| formula | system | functional | shortest distance from the molecule's Cl to the surface's Cu [Å] | shortest distance from the molecule's Mo to the surface's Cu [Å] | elongation of the molecule's most stretched Mo-Cl bond on adsorption [%] | net Bader charge of the adsorbed molecule [e] |
|---|---|---|---|---|---|---|
| clean Cu(110) surface | MoCl5 adsorbed, 1.08 nm² cell | r2SCAN+rVV10 | 2.21 | 2.85 | 14 | -1.19 |